Simulation summary

C2H4* on hexagonal La2O3(0001) hydroxylated to 10.0 OH per nm², 0.83 intact molecules per nm² | r2SCAN+rVV10 (remark: one of several forms of this termination; the surface is metastable, as it has a lower form) | smallest interatomic distance between non-bonded adsorbate C and surface La atoms: 3.61 Å | largest adsorption-induced change in C-H bond length: 0.004 Å | largest-magnitude change in C-C bond length on adsorption (signed): 0.003 Å